DFT results

TaW6Mo [P2/m] (+2% biaxial strain in the (001) plane) was studied in WC, where its computed energy gap equals 0.00 eV. Al3PAsSb [P3m1] (constrained to the Ga3PAsSb lattice) was studied in HSE, where its computed energy gap equals 1.27 eV. Within HSE, Ba2LaTaO6 [Pmm2] is found to have a computed energy gap of 4.42 eV. EuSi3 [P4/mmm] was studied in r²SCAN, where its computed energy gap equals 0.00 eV.